1. InGaZnO4 in the amorphous state, O atom (bonded to 1 Ga and 3 Zn; 2.73 Å from the defect) at an O vacancy (charge 0; the missing O was bonded to 1 In, 1 Ga and 1 Zn; nearest metals In at 1.4 Å, Ga at 1.6 Å, Zn at 2.3 Å, Zn at 2.8 Å and Zn at 3.0 Å): r2SCAN meta-GGA (remark: not checked against measurements; a learned potential made the glass; with the core hole its sign may differ) O 1s XPS binding energy shift (initial-state approximation) referenced to the mean of all O sites in the defect-free film 0.27 eV, initial-state oxygen 1s core-electron binding energy minus that of the same atom without the defect 0.10 eV